the La-Pd-Zn-Ga compound LaPd2ZnGa [I-4m2] was studied in r²SCAN, where its n(Zn 3d) per atom summed over filled states equals 10, its centre of gravity of the occupied Zn 3d states with respect to the Fermi energy equals -7.43 eV, its n(Ga 4s) per atom summed over filled states equals 1.3, its centre of gravity of the occupied Ga 4s states with respect to the Fermi energy equals -6.59 eV, its n(Ga 4p) per atom summed over filled states equals 2.3 and its centre of gravity of the occupied Ga 4p states with respect to the Fermi energy equals -2.97 eV.
the francium nickel vanadium fluoride FrNiVF6 [Imma] was studied in r2SCAN+U, where its n(Ni 3d) per atom summed over filled states equals 8.1, its band center ε_3d − E_VBM of occupied Ni states equals -3.04 eV, its n(V 3d) per atom summed over filled states equals 2.9, its band center ε_3d − E_VBM of occupied V states equals -2.25 eV, its n(F 2p) per atom summed over filled states equals 5.7 and its band center ε_2p − E_VBM of occupied F states equals -4.70 eV.
Within r²SCAN, the Ni-Pt-Ga compound Ni3Pt2Ga2 [C2/m] is found to have a n(Ni 3d) per atom summed over filled states of 8.8, a centre of gravity of the occupied Ni 3d states with respect to the Fermi energy of -1.71 eV, a n(Pt 5d) per atom summed over filled states of 9.0, a centre of gravity of the occupied Pt 5d states with respect to the Fermi energy of -3.85 eV, a n(Ga 4s) per atom summed over filled states of 1.1 and a centre of gravity of the occupied Ga 4s states with respect to the Fermi energy of -7.57 eV.
the cesium iron selenide CsFe2Se3 [Cmcm] was studied in r2SCAN+rVV10, where its n(Cs 5p) per atom summed over filled states equals 6.0, its band center ε_5p − E_VBM of occupied Cs states equals -7.98 eV, its n(Fe 3d) per atom summed over filled states equals 6.4, its band center ε_3d − E_VBM of occupied Fe states equals -3.09 eV, its n(Se 4p) per atom summed over filled states equals 4.8 and its band center ε_4p − E_VBM of occupied Se states equals -2.50 eV.
Within r2SCAN+rVV10, C8H6N6NiZn [C2/c] is found to have a n(Zn 3d) per atom summed over filled states of 9.9, a band center ε_3d − E_VBM of occupied Zn states of -5.45 eV, a n(Ni 3d) per atom summed over filled states of 8.6, a band center ε_3d − E_VBM of occupied Ni states of -1.59 eV, a n(C 2p) per atom summed over filled states of 2.6 and a band center ε_2p − E_VBM of occupied C states of -4.60 eV.
C14H12Cl2N2O [P-1] was studied in r2SCAN+rVV10, where its n(N 2p) per atom summed over filled states equals 3.2, its band center ε_2p − E_VBM of occupied N states equals -4.47 eV, its n(Cl 3p) per atom summed over filled states equals 5.1 and its band center ε_3p − E_VBM of occupied Cl states equals -3.78 eV.
Within r2SCAN+U, Cu3O2F2 [P21/c] is found to have a n(Cu 3d) per atom summed over filled states of 9.2, a band center ε_3d − E_VBM of occupied Cu states of -3.34 eV, a n(O 2p) per atom summed over filled states of 5.2, a band center ε_2p − E_VBM of occupied O states of -3.08 eV, a n(F 2p) per atom summed over filled states of 5.7 and a band center ε_2p − E_VBM of occupied F states of -4.14 eV.
the Sc-Rh-Cu-Zn compound Sc4Rh2CuZn [R-3m] was studied in r²SCAN, where its n(Sc 3d) per atom summed over filled states equals 1.9, its centre of gravity of the occupied Sc 3d states with respect to the Fermi energy equals -2.14 eV, its n(Rh 4d) per atom summed over filled states equals 8.5, its centre of gravity of the occupied Rh 4d states with respect to the Fermi energy equals -2.74 eV, its n(Cu 3d) per atom summed over filled states equals 9.7 and its centre of gravity of the occupied Cu 3d states with respect to the Fermi energy equals -3.40 eV.